{"formula": "CuAu-ordered Ga0.5Al0.5As", "case": "Ru_i, ordered alloy", "xc": "DD-RSH-CAM", "remark": "a lower state may be missing; this method missed its lab check on levels", "zero-phonon transition energy for electron capture by the q = +1 defect [eV]": 1.33, "reorganization energy for electron capture by the q = +1 defect [eV]": 0.23, "avg. phonon energy (e⁻ capture at q = +1) [meV]": 24, "lower bound on the electron–phonon coupling strength (Huang–Rhys S) for electron capture at defect charge +1": 9.2, "classical NMP barrier (e⁻ capture, initial charge state +1) [eV]": 1.34, "emission peak energy for radiative electron capture in charge state +1 [eV]": 1.10}
{"formula": "Cu(111) (clean surface)", "case": "trichloro(cyclopentadienyl)hafnium adsorbed on a full inhibitor layer of aniline (bound by aniline → C6H6N* + ½ H2; 5.4 per nm²), less one molecule per cell,, supercell area 1.48 nm², p_gas = 10 Pa", "xc": "transition-state theory on optB88-vdW//r2SCAN+rVV10", "remark": "not checked against measurements; with estimated vibrations", "log10 of the fractional coverage of physisorbed or chemisorbed intact molecules in equilibrium with the gas at 250 °C, not counting reactions": -7.8}
{"formula": "substitutional F on the O site in amorphous In-Zn-O (In:Zn = 5:1)", "case": "at an O site originally bonded to Zn at 2.04 Å, In at 2.27 Å, In at 2.32 Å, In at 2.43 Å, In at 2.53 Å", "xc": "DD-PBE0", "remark": "a learned potential made the glass; not checked against measurements; one site in one model", "V_O filling energy per ½F2 (charge +2 vacant, +1 occupied, εF at the CBM, negative if energy is released) [eV]": -4.41}
{"formula": "gas-phase dissociative electron attachment e⁻ + MoMeCl3 → MoCl3⁻ + CH3", "xc": "ωB97M-V//ωB97X-D3(BJ)", "remark": "not checked against measurements", "0 K thermochemical threshold energy [eV]": -0.30}